compound; symmetry; case; method; V_rel(pair) − ΣV_rel(isolated defects) [Å³]; maximum host-atom displacement [Å]; net Bader charge of chlorine [e]; d_min(Cl-Cu) [Å]; distance of the chlorine atom from its nominal lattice position [Å]; net Bader charge of sulfur [e]
Cu (copper); Fm-3m, No. 225; Cl-S complex formed by replacing two Cu atoms with one Cl and one S, 108-site supercell, 3.03 Å apart, on lattice sites 2.53 Å apart, sharing no host neighbours; r2SCAN meta-GGA; 0.5; 0.11; -0.61; 2.43; 0.21; -0.75